Calculated properties

formula  space group  functional  remark  energy of formation [eV/atom]
Ag$_{4}$In$_{4}$Se$_{3}$S$_{5}$  P1  GGA-PBEsol  -  -0.4
AgGaSTe  Cc  r²SCAN  -  -0.5
foordite (Nb$_{2}$SnO$_{6}$)  -  GGA-PBEsol  -  -2.4
MoRh$_{8}$  I4/mmm  r²SCAN-L  doubtful: it includes the strain energy of another functional's geometry  -0.1
Ba$_{4}$Mg$_{4}$As$_{3}$PO$_{2}$  Amm2  HSE  -  -1.5
Rh$_{3}$Pt$_{5}$  I4/mmm  optB86b-vdW  doubtful: it includes the strain energy of another functional's geometry  0.0
RuTlF$_{6}$  R$\bar{3}$m  r²SCAN  doubtful: it includes the strain energy of another functional's geometry  -2.1
Sn$_{2}$STe  Pmc2$_{1}$  vdW-DF3-opt1  doubtful: it includes the strain energy of another functional's geometry  -0.4
IrRhAl$_{4}$  C2/m  GGA-PBEsol  -  -0.8
ScIrCoGa  F$\bar{4}$3m  HSE  doubtful: it includes the strain energy of another functional's geometry  -0.7
Ti$_{2}$TaCo$_{3}$  P4/mmm  GGA-PBEsol  -  -0.3
Co$_{4}$PdAl$_{5}$  P4/mmm  MACE-MPA-0 (machine-learned potential)  -  -0.6
Hf$_{2}$Te$_{3}$  P2$_{1}$/m  GGA-PBEsol  -  -0.8
Ba$_{3}$Cu$_{6}$Si$_{2}$Ge  C2/m  SevenNet-l3i5 (machine-learned potential)  -  -0.3
Sc$_{2}$Pt$_{4}$SiGe  Amm2  rSCAN  doubtful: it includes the strain energy of another functional's geometry  -1.1
CsNaPbF6  P312  SevenNet-0 (machine-learned potential)  -  -2.4